First-principles data

Formula	Method	Remark	Result
gas-phase reaction SrBr2 → SrBr + Br	CCSD(T)//PBE0-D3(BJ)	not checked against measurements	bond-breaking enthalpy at 298 K 414.4 kJ/mol
the gas-phase reaction VCl3(OtBu) → VCl3 + OtBu	ωB97M-V//PBE0-D3(BJ)	not checked against measurements; unsure, as CCSD(T) disagrees	bond-breaking enthalpy at 298 K 312.3 kJ/mol; ΔG$_{rxn}$ at 298 K and 1 bar 259 kJ/mol; ΔG$_{rxn}$ at 500 K and 1 bar 221 kJ/mol; ΔG$_{rxn}$ at 700 K and 1 bar 183 kJ/mol
gas-phase reaction MoCpH(CO)3 → MoCpH(CO)2 + CO	ωB97M-V//PBE0-D3(BJ)	this method missed its lab check; a ground state's spin is unsure	bond-breaking enthalpy at 298 K 200.6 kJ/mol; ΔG$_{rxn}$ at 298 K and 1 bar 156 kJ/mol; ΔG$_{rxn}$ at 500 K and 1 bar 125 kJ/mol; ΔG$_{rxn}$ at 700 K and 1 bar 95 kJ/mol
the gas-phase reaction LaCl2I → LaCl2 + I	r2SCAN-D4//PBE0-D3(BJ)	not checked against measurements	bond-breaking enthalpy at 298 K 373.6 kJ/mol